DFT results

## SnAl$_4$Li$_5$ in P4/mmm, #123
DFT (r2SCAN) results
net spin moment: 0.00 Bohr magnetons per atom